Formula & Space group & Functional & Density [g/cm³] & Signed distance to the hull of all other phases (positive above) [meV per atom] & Cohesive energy (E$_{coh}$) [eV/atom] \\
\hline
CuMgO₂ & C2/m & r2SCAN & 5.10 & 50 & 4.64 \\
bismuth sulfide (Bi$_2$S$_5$) & P2$_1$ & r2SCAN+rVV10 & 5.68 & 167 & 3.08 \\